- MnV(PO4)2F2 (P-1): r2SCAN+U elastic tensor component C45 19.6 GPa, elastic tensor component C46 -9.7 GPa, elastic tensor component C56 -1.4 GPa
- Sr2IrNbO6 (P21/m): r2SCAN Pugh's ductility index (B/G) 2.78, v_l 6.15 km s⁻¹, transverse acoustic velocity 3.03 km s⁻¹, average speed of sound 3.40 km s⁻¹, Debye temperature T_D 435 K, κ_ph,min 1.3 W/m-K
- CsRbHCl (R3m): r2SCAN+rVV10 hole effective mass m_h* in the (001) plane 7.3 m_0, effective hole mass along the crystallographic c axis 44 m_0
- C26H42N4 (P-1): r2SCAN+rVV10 average electron effective mass 8.20 m_0
- Rh2Te3 (R-3c): r2SCAN DOS at E_F 0.30 per eV per atom
- Sc6CoSb2 (P-62m): r2SCAN magnetic moment on the cobalt atom 1.08 Bohr magnetons
- BaSrAu4 (P6/mmm): HSE06 computed bandgap energy 0.00 eV
- Ag4BiF8 (R-3m): r2SCAN shortest Ag–F bond length 2.18 Å, shortest Bi–F bond length 2.29 Å